YTi4Co5 [P4/mmm] / r²SCAN / mean interband ε″ (800–2500 nm): 20
CaMg2Pd2As2 [#166] / r²SCAN / mean interband ε″ (800–2500 nm): 9.0
HfTiSbAs [#187] / r²SCAN / mean interband ε″ (800–2500 nm): 33
ZrTi2Ga5 [#139] / r²SCAN / mean interband ε″ (800–2500 nm): 26
Y2PdSi3 [#191] / r²SCAN / mean interband ε″ (800–2500 nm): 15
V2CoAl [#139] / r²SCAN / mean interband ε″ (800–2500 nm): 39
Ta4BP [#124] / r²SCAN / mean interband ε″ (800–2500 nm): 43
PtIrS4 [C2/m] / r2SCAN+rVV10 / mean interband ε″ (800–2500 nm): 15
VMo5Al2 [#115] / r²SCAN / mean interband ε″ (800–2500 nm): 62
Sr2Cu3ZnAs4 [P-4m2] / r²SCAN / mean interband ε″ (800–2500 nm): 7.8
Pd4Cu2Au5 [#12] / r²SCAN / mean interband ε″ (800–2500 nm): 28
Ti2MoNi [#123] / r²SCAN / mean interband ε″ (800–2500 nm): 44
CaIr12B6 [R-3m] / r²SCAN / mean interband ε″ (800–2500 nm): 37
TmAgPb [#189] / r²SCAN / mean interband ε″ (800–2500 nm): 23
Ba3PdAu3 [#44] / r²SCAN / mean interband ε″ (800–2500 nm): 20
La2Pd2Sn [Immm] / r²SCAN / mean interband ε″ (800–2500 nm): 29
ScNb2Mn3 [#123] / r²SCAN / mean interband ε″ (800–2500 nm): 31
TiTa3C2As2 [#156] / r²SCAN / mean interband ε″ (800–2500 nm): 28
ScBeB4 [#55] / r²SCAN / mean interband ε″ (800–2500 nm): 25
TaCo3 [R-3m] / r²SCAN / mean interband ε″ (800–2500 nm): 31
SrMgPt2Zn [#119] / r²SCAN / mean interband ε″ (800–2500 nm): 26
ThGe2 [#65] / r²SCAN / mean interband ε″ (800–2500 nm): 43
Ag2Au8Ga [#12] / r²SCAN / mean interband ε″ (800–2500 nm): 45
Ti5Mn4Ru [#123] / r²SCAN / mean interband ε″ (800–2500 nm): 32